First-principles data

HfZrSe2Te2 (P3m1, trigonal) by r²SCAN+D3(BJ) -> formation enthalpy -1.29 eV per atom